DFT results

Within r2SCAN+rVV10, amorphous Si<sub>28.4</sub>Mg<sub>15.3</sub>O<sub>24.8</sub>N<sub>31.5</sub> (remark: a learned potential made the glass) is found to have a site-averaged Mg Born charge of 2.08 e, a site-averaged N Born charge of -2.28 e, a site-averaged O Born charge of -1.93 e and a site-averaged Si Born charge of 3.09 e.
amorphous Si41Se59 was studied in r2SCAN+rVV10 (remark: a learned potential made the glass), where its site-averaged Se Born charge equals -1.21 e and its site-averaged Si Born charge equals 1.74 e.
amorphous Ta<sub>22.4</sub>Bi<sub>4.2</sub>Ti<sub>3.6</sub>O<sub>69.7</sub> was studied in r2SCAN+rVV10 (remark: a learned potential made the glass), where its site-averaged Bi Born charge equals 4.46 e, its site-averaged O Born charge equals -2.57 e, its site-averaged Ta Born charge equals 6.38 e and its site-averaged Ti Born charge equals 5.13 e.
Within r2SCAN+rVV10, amorphous Sn56Si20Mg19Ga5 oxide (remark: a learned potential made the glass) is found to have a site-averaged Ga Born charge of 2.98 e, a site-averaged Mg Born charge of 2.16 e, a site-averaged O Born charge of -1.94 e, a site-averaged Si Born charge of 3.35 e and a site-averaged Sn Born charge of 3.98 e.